Computed values

When the Be_C–As_C pair in cubic carbon [Fd-3m] (charge 0, spin 1/2, about C3v symmetry, nucleus: C with 4 C at 1.53 to 1.56 Å, 3.73 Å from the atom with the most spin, mean of 3 alike) is calculated with HSE06, the isotropic ¹³C hyperfine coupling constant is 11.6 MHz, the ¹³C anisotropic hyperfine parameter b (A∥ = a + 2b) is 3.74 MHz, the Voronoi spin population of the atom is 0.027 electrons, the PAW-sphere s spin population of the atom is 0.002 electrons and the PAW-sphere p spin population of the atom is 0.014 electrons.